Computed values

When Ca3LaP2N in Immm is calculated with r2SCAN+SOC (remark: The undoped crystal's own electrons and holes change the coefficient by 10 μV/K or more up to 10¹⁸ per cm³ at 900 K, and the second set's often at heavier doping and lower temperature too. Those values hang on the gap, and on giving electrons and holes the same relaxation time. r2SCAN usually makes a gap too narrow. HSE06 gives these bands a gap of 1.41 eV), the intrinsic Seebeck coefficient at 600 K with DOS scattering is -635 μV K⁻¹ and the intrinsic Seebeck coefficient at 900 K with DOS scattering is -403 μV K⁻¹.
When IrAl3 in P6_3/mmc is calculated with r2SCAN+SOC (remark: The undoped crystal's own electrons and holes change the coefficient by 10 μV/K or more up to 10²¹ per cm³ at 300 K, up to 10²¹ at 600 K and up to 10²¹ at 900 K, and the second set's often at heavier doping and lower temperature too. Those values, of which some even have their sign reversed, hang on the overlap, and on giving electrons and holes the same relaxation time. HSE06 gives these bands no gap), the intrinsic Seebeck coefficient at 300 K with DOS scattering is -1 μV K⁻¹, the intrinsic Seebeck coefficient at 600 K with DOS scattering is 8 μV K⁻¹ and the intrinsic Seebeck coefficient at 900 K with DOS scattering is 27 μV K⁻¹.